{"compound": "Co2Ni3Al3", "space_group": "Amm2", "method": "r2SCAN meta-GGA", "remark": "doubtful: it includes the strain energy of another functional's geometry", "excess enthalpy over a mechanical mixture of Cmmm Co5Al3 and Cmmm Ni5Al3 [meV per atom]": 46.49}